{"compound": "alpha-quartz SiO2", "space_group": "P3221", "system": "C on O's site next to Mg on Si's site, in its lowest form at each charge", "method": "HSE", "remark": "the spin is unsure; the supercell may bias an open shell's anisotropy; it may have changed its form; not checked against measurements", "formation energy at +2% (001) biaxial strain relative to the unstrained crystal, q = 0 [meV]": 232}